Simulation summary

Fe2CoGa (No. 216) by r2SCAN meta-GGA -> shear modulus 58 GPa, Young's modulus 156 GPa
TiNbRe2 (No. 225) by r2SCAN meta-GGA -> shear modulus 118 GPa, Young's modulus 308 GPa
ThMg2Pd5 (No. 139) by r2SCAN meta-GGA -> shear modulus 49 GPa, Young's modulus 129 GPa
T2-MgAl2C2 by r2SCAN+rVV10 -> shear modulus 103 GPa, Young's modulus 249 GPa
PdSb7Te16F48 (No. 1) by r2SCAN+rVV10 -> shear modulus 9 GPa, Young's modulus 23 GPa
SrCu5P3 (Cmcm) by r2SCAN meta-GGA -> shear modulus 46 GPa, Young's modulus 120 GPa
ZrNi2Rh (No. 123) by r2SCAN meta-GGA -> shear modulus 96 GPa, Young's modulus 247 GPa
Ti2Ta3W (No. 2) by r2SCAN meta-GGA -> shear modulus 69 GPa, Young's modulus 184 GPa
CaIrCu (Imma) by r2SCAN meta-GGA -> shear modulus 51 GPa, Young's modulus 135 GPa
AlSbI6 (C2/m) by r2SCAN+rVV10 -> shear modulus 6 GPa, Young's modulus 14 GPa
HfV2Ga4 (No. 139) by r2SCAN meta-GGA -> shear modulus 94 GPa, Young's modulus 228 GPa
Ac3N2 (No. 166) by r2SCAN+D4 -> shear modulus 13 GPa, Young's modulus 36 GPa
PtGa (No. 198) by r2SCAN meta-GGA -> shear modulus 62 GPa, Young's modulus 168 GPa
Zr3MoN6 (No. 36) by r2SCAN meta-GGA -> shear modulus 80 GPa, Young's modulus 211 GPa
V2MoRe (No. 225) by r2SCAN meta-GGA -> shear modulus 118 GPa, Young's modulus 310 GPa
Ca2NiCoSi4O12 (No. 5) by r2SCAN+U -> shear modulus 66 GPa, Young's modulus 169 GPa
Rb2Ti2Se5 (No. 15) by r2SCAN+rVV10 -> shear modulus 16 GPa, Young's modulus 40 GPa
YMg4Pd (No. 63) by r2SCAN+rVV10 -> shear modulus 22 GPa, Young's modulus 57 GPa
CaZr3N4 (No. 221) by r2SCAN meta-GGA -> shear modulus 166 GPa, Young's modulus 401 GPa
HfTiN (No. 65) by r2SCAN meta-GGA -> shear modulus 114 GPa, Young's modulus 289 GPa
calcium tungstate (CaWO4) (No. 13) by r2SCAN+U -> shear modulus 37 GPa, Young's modulus 97 GPa [observed: CaWO4 (I41/a): Young's modulus = 96 GPa; CaWO4 (tetragonal, I41/a): shear modulus = 37.41 GPa (293 K, Hill average of measured adiabatic single-crystal elastic constants)]
Y2Mo4O15 (No. 14) by r2SCAN meta-GGA -> shear modulus 28 GPa, Young's modulus 71 GPa
NbWS4 (No. 6) by r2SCAN+D4 -> shear modulus 36 GPa, Young's modulus 88 GPa
Zr6N5 (No. 12) by r2SCAN meta-GGA -> shear modulus 125 GPa, Young's modulus 316 GPa